## Sc$_{2}$MnNi$_{3}$(10$\bar{1}$0) surface (P6$_{3}$/mmc, No. 194)
the study of adsorption in BEEF-vdW (on RPBE's structures) results
BEEF-vdW ensemble spread in ΔE$_{ads}$(OH): 0.29 eV
BEEF-vdW ensemble spread of the Cl* binding energy: 0.18 eV
BEEF-vdW ensemble uncertainty in the adsorption energy difference between Cl and OH: 0.15 eV

## Heusler CuAuZn2 (Fm-3m), (110) surface
the study of adsorption in BEEF-vdW (on RPBE's structures) results
BEEF-vdW ensemble spread in ΔE$_{ads}$(OH): 0.26 eV
BEEF-vdW ensemble spread of the Cl* binding energy: 0.17 eV
BEEF-vdW ensemble uncertainty in the adsorption energy difference between Cl and OH: 0.16 eV

## SrMg$_{9}$Ag$_{2}$(210) surface (I4$_{1}$/amd, No. 141)
the study of adsorption in BEEF-vdW (on RPBE's structures) results
BEEF-vdW ensemble spread in ΔE$_{ads}$(OH): 0.37 eV
BEEF-vdW ensemble spread of the Cl* binding energy: 0.29 eV
BEEF-vdW ensemble uncertainty in the adsorption energy difference between Cl and OH: 0.12 eV

## Er$_{2}$NiCu(001) surface (Amm2, No. 38)
the study of adsorption in BEEF-vdW (on RPBE's structures) results
BEEF-vdW ensemble spread in ΔE$_{ads}$(OH): 0.27 eV
BEEF-vdW ensemble spread of the Cl* binding energy: 0.20 eV
BEEF-vdW ensemble uncertainty in the adsorption energy difference between Cl and OH: 0.11 eV

## Ti$_{2}$Ni$_{3}$Cu$_{3}$(10$\bar{1}$0) surface (R32, No. 155)
the study of adsorption in BEEF-vdW (on RPBE's structures) results
BEEF-vdW ensemble spread in ΔE$_{ads}$(OH): 0.25 eV
BEEF-vdW ensemble spread of the Cl* binding energy: 0.16 eV
BEEF-vdW ensemble uncertainty in the adsorption energy difference between Cl and OH: 0.15 eV

## AuZn3 (P63/mmc), (0001) surface
the study of adsorption in BEEF-vdW (on RPBE's structures) results
BEEF-vdW ensemble spread in ΔE$_{ads}$(OH): 0.25 eV
BEEF-vdW ensemble spread of the Cl* binding energy: 0.17 eV
BEEF-vdW ensemble uncertainty in the adsorption energy difference between Cl and OH: 0.16 eV

## Y$_{2}$Ni$_{5}$Cu$_{5}$(001) surface (Pmmm, No. 47)
the study of adsorption in BEEF-vdW (on RPBE's structures) results
BEEF-vdW ensemble spread in ΔE$_{ads}$(OH): 0.32 eV
BEEF-vdW ensemble spread of the Cl* binding energy: 0.22 eV
BEEF-vdW ensemble uncertainty in the adsorption energy difference between Cl and OH: 0.13 eV

## Nd$_{2}$Au$_{2}$Zn$_{15}$(0001) surface (R$\bar{3}$m, No. 166)
the study of adsorption in BEEF-vdW (on RPBE's structures) results
BEEF-vdW ensemble spread in ΔE$_{ads}$(OH): 0.27 eV
BEEF-vdW ensemble spread of the Cl* binding energy: 0.19 eV
BEEF-vdW ensemble uncertainty in the adsorption energy difference between Cl and OH: 0.13 eV

## Ca$_{2}$AuZn$_{5}$(132) surface (Cmcm, No. 63)
the study of adsorption in BEEF-vdW (on RPBE's structures) results
BEEF-vdW ensemble spread in ΔE$_{ads}$(OH): 0.32 eV
BEEF-vdW ensemble spread of the Cl* binding energy: 0.24 eV
BEEF-vdW ensemble uncertainty in the adsorption energy difference between Cl and OH: 0.13 eV

## ThCo$_{2}$Ni$_{3}$(010) surface (Cmmm, No. 65)
the study of adsorption in BEEF-vdW (on RPBE's structures) results
BEEF-vdW ensemble spread in ΔE$_{ads}$(OH): 0.31 eV
BEEF-vdW ensemble spread of the Cl* binding energy: 0.19 eV
BEEF-vdW ensemble uncertainty in the adsorption energy difference between Cl and OH: 0.16 eV

## Cu₂Ge₂Tm (I4/mmm), (103) face
the study of adsorption in BEEF-vdW (on RPBE's structures) results
BEEF-vdW ensemble spread in ΔE$_{ads}$(OH): 0.31 eV
BEEF-vdW ensemble spread of the Cl* binding energy: 0.23 eV
BEEF-vdW ensemble uncertainty in the adsorption energy difference between Cl and OH: 0.09 eV

## Lu$_{2}$Cu$_{2}$In(201) surface (P4/mbm, No. 127)
the study of adsorption in BEEF-vdW (on RPBE's structures) results
BEEF-vdW ensemble spread in ΔE$_{ads}$(OH): 0.27 eV
BEEF-vdW ensemble spread of the Cl* binding energy: 0.18 eV
BEEF-vdW ensemble uncertainty in the adsorption energy difference between Cl and OH: 0.12 eV

## ordered Zr$_{0.5}$Ti$_{1.5}$Ge(001) surface (I4mm, No. 107)
the study of adsorption in BEEF-vdW (on RPBE's structures) results
BEEF-vdW ensemble spread in ΔE$_{ads}$(OH): 0.25 eV
BEEF-vdW ensemble spread of the Cl* binding energy: 0.30 eV
BEEF-vdW ensemble uncertainty in the adsorption energy difference between Cl and OH: 0.14 eV